Bi substituting for Ge in WGeSi [I4mm] (1 in 9) was studied in PBEsol, where its energy of substitution equals 3.06 eV.
Within r2SCAN+rVV10, Al_{Co} in TiNbCo4 [F-43m] (on 1 of 16 sublattice sites) (remark: doubtful: it includes the strain energy of another functional's geometry) is found to have an energy of substitution of -0.71 eV.
Within LDA, Ag_{Zn} in Li2Pd4ZnSn [R-3m] (on 1 of 4 sublattice sites) (remark: doubtful: it includes the strain energy of another functional's geometry) is found to have an energy of substitution of 1.19 eV.
Within r2SCAN+D3(BJ), I_{Te} (site 3 of 6) in BiSb3Te6 [P1] (on 1 of 18 sublattice sites) is found to have an energy of substitution of 0.07 eV.
Within r2SCAN, I_{Se} (site 4 of 4) in ordered Cd0.875Hg0.125Se0.75Te0.25 [Amm2] (on 1 of 12 sublattice sites) is found to have an energy of substitution of 0.89 eV.
Within PET-MAD-S 1.6 (machine-learned potential), Li_{Mg} (site 2 of 2) in Mg2CdZn3O6 [Cm] (on 1 of 6 sublattice sites) is found to have an energy of substitution of 3.09 eV.
Ta_{Ti} in α2-Ti3Al (-2.25% (0001) epitaxial strain, dopant fraction 1/18) was studied in LDA (remark: doubtful: it includes the strain energy of another functional's geometry), where its energy of substitution equals 0.20 eV.
Within PET-OMAD-S (machine-learned potential), a B-for-Zn substitution in rhombohedral CdZnTe₂ [R3m] (substitution level 1/7) is found to have an energy of substitution of 2.83 eV.